First-principles data

Compound; Space group; Functional; Remark; Energy relative to the composition-weighted average of SnBi2PbO6 and SnLa2PbO6 in their R3 forms [meV atom⁻¹]
rhombohedral SnLaBiPbO6; #146; r2SCAN meta-GGA; doubtful: it includes the strain energy of another functional's geometry; 15.21
rhombohedral Sn2La3BiPb2O12; #146; r2SCAN meta-GGA; doubtful: it includes the strain energy of another functional's geometry; 7.194